tetragonal Rh<sub>6</sub>VZr (P4/mmm, tetragonal) by mBEEF → D(E) averaged from about 0.4 eV below to about 0.4 eV above E<sub>F</sub> 0.667 states/eV per atom
Zr3NbAl12 (P4mm), neutral Zr-on-Al antisite (site 1 of 8), 64-atom cell by r2SCAN+SOC → D(E) averaged from about 0.4 eV below to about 0.4 eV above E<sub>F</sub> 0.304 states/eV per atom
orthorhombic Ni<sub>3</sub>CoGe<sub>2</sub>Si<sub>2</sub> (Amm2, orthorhombic), point defect V<sub>Si</sub><sup>0</sup> (10-fold site), 32-atom cell by HSE → D(E) averaged from about 0.4 eV below to about 0.4 eV above E<sub>F</sub> 0.271 states/eV per atom
rhombohedral Y<sub>8</sub>C<sub>3</sub>NS<sub>4</sub> (R-3m, rhombohedral), point defect P<sub>S</sub> (site 2 of 2), 1 in 8 by HISS → D(E) averaged from about 0.4 eV below to about 0.4 eV above E<sub>F</sub> 0.085 states/eV per atom